Y₂CBr₂ (C2/m) was studied in r²SCAN+D3(BJ), where its cell volume per atom equals 23.6 Å3/atom. VCoGe (Pnma) was studied in HSE06, where its formation enthalpy equals -0.15 eV atom⁻¹. Pd replacing Co in CsCl-type CoSi (Pm3̄m) (1 in 16) was studied in r2SCAN, where its energy of substitution equals 1.44 eV. BaAl₂Ge₂(101) surface (I4/mmm) (8.1 Å film) was studied in LDA (remark: doubtful), where its work function φ equals 3.90 eV. Ga2SeSTe (Cc) was studied in HSE12, where its strong optical absorption onset E_onset at 10 μm⁻¹ equals 3.473 eV, its optical reflectivity at a wavelength of 589 nm equals 19.70 %, its 589 nm refractive index equals 2.596, its optical constant k at λ = 589 nm equals 0.000, its 193 nm refractive index equals 2.507 and its optical constant k at λ = 193 nm equals 1.827. Within LDA, ordered In₀.₅Al₀.₅S(010) surface (Ima2) (4.5 Å film) is found to have a CBM depth below vacuum of 3.66 eV. Within PBEsol, NaAgZn2In2S6 (Pm) is found to have a mean Zn–neighbor distance (4 nearest neighbors) of 2.336 Å. A neutral Ag vacancy in Au₃Ag (Cmmm) (32-atom cell) was studied in PBEsol, where its electronic DOS in a window of about ±0.4 eV centered on the Fermi energy equals 0.280 states/eV per atom. A freestanding sheet of FeGeOSe (Pca2₁) (1 layer) was studied in HSEsol (remark: not the ground state), where its E_vac − E_VBM equals 5.21 eV. Ga replacing Al in ordered Zr₃In₀.₅Al₀.₅ (Pm3̄) (1 in 4) was studied in r2SCAN, where its energy of substitution equals -0.22 eV. Within r2SCAN, the (10-10) surface of Y3RuGa3Ge2 (P-62m) (11.9 Å film) is found to have a surface energy of 1.26 J m⁻². Ni replacing Al in RuAl₂ (I4/mmm) (1 in 18) was studied in HSE06, where its computed energy gap between occupied and unoccupied states equals 0.000 eV.